Simulation summary

Task: estimate the MACE-MPA-0 (machine-learned potential) result for Ti$_{2}$CuAl (P4/mmm, no. 123).
Answer: formation energy -0.2 eV/atom

Q: What does WC give for Heusler LiPd$_{2}$Si?
A: The density of states within about 0.2 eV of the Fermi level is 0.419 states/eV per atom and the mean Fermi velocity is 7.631 10⁵ m/s.